At the HSE06 level, iridium substituting for zirconium (Ir_Zr) in monoclinic ZrO2 (charge +1, spin 1, about C1 symmetry, nucleus: Ir with 6 O at 1.85 to 2.05 Å, part of the defect and with the most spin) (remark: transition-metal guests' couplings missed their lab check; the ground state is unsure; much of the isotropic part may be the PAW potential's error; the PAW potential made test molecules' isotropic parts too large; the orbital term is left out, and may be large; the isotropic part lacks core polarization; in a test radical the isotropic part was over 25% off the all-electron value) shows an A_iso(¹⁹³Ir) of -76.2 MHz.

At the PBEsol on HSE06 geometries level, the iridium interstitial (Ir_i) in 4H-SiC (4H polytype, charge +2, spin 1/2, about Cs symmetry, nucleus: Ir with 6 C at 2.17 to 2.36 Å and 5 Si at 2.18 to 2.63 Å, part of the defect and with the most spin) (remark: transition-metal guests' couplings missed their lab check; this charge is never the stable one; sensitive to the k-mesh; much of the isotropic part may be the PAW potential's error; the PAW potential made test molecules' isotropic parts too large; the orbital term is left out, and may be large; the isotropic part lacks core polarization) shows an A_iso(¹⁹³Ir) of -9.47 MHz.

According to HSE06, Ir on Si's site in alpha-quartz SiO2 in P3221 (charge -2, spin 1/2, about C1 symmetry, nucleus: Ir with 4 O at 1.98 to 2.05 Å, part of the defect and with the most spin) (remark: transition-metal guests' couplings missed their lab check; much of the isotropic part may be the PAW potential's error; the PAW potential made test molecules' isotropic parts too large; the orbital term is left out, and may be large; the isotropic part lacks core polarization; in a test radical the isotropic part was over 25% off the all-electron value) has an A_iso(¹⁹³Ir) of -59.1 MHz.